Simulation summary

| Crystal | Case | Functional | Remark | Energy relative to adsorbed F [eV] |
|---|---|---|---|---|
| interstitial F in the subsurface of Sc-terminated ScSi(010) | axes c < a < b, the most weakly bound atom of an adsorbed layer of 5.2 F atoms/nm² (3 per cell), with the others left on the surface, most stable site up to 2.15 Å deep | rev-vdW-DF2 | this method missed its lab check on pure metals | 2.71 |
| F absorbed interstitially beneath the Al-terminated (110) surface of γ-phase TiAl | indices of the four-atom cell, the most weakly bound atom of an adsorbed layer of 4.4 F atoms/nm² (3 per cell), with the others left on the surface, most stable site 2.15 to 5 Å deep | BEEF-vdW on rescaled rev-vdW-DF2 geometries | the same calculation in rev-vdW-DF2 missed its lab check on pure metals | 2.76 |